Q: What does r2SCAN give for an O atom (bonded to 1 In, 1 Ga and 1 Zn; 2.47 Å from the defect) at an O vacancy holding one H (charge -1; as H on metal; the missing O was bonded to 1 In, 1 Ga and 2 Zn; nearest metals Ga at 1.7 Å, Zn at 1.9 Å, In at 2.4 Å, Zn at 2.5 Å and Ga at 3.5 Å) in non-crystalline InGaZnO₄ formed by cooling at 3 kelvin per picosecond (remark: such values missed their lab check; a learned potential made the glass; it may ionize in a larger cell; metals trap two of the electrons, and in HSE06 such forms are almost never as stable as charge +1)?
A: The ¹⁷O C_Q is 5.60 MHz and the asymmetry parameter of the nuclear quadrupole interaction is 0.37.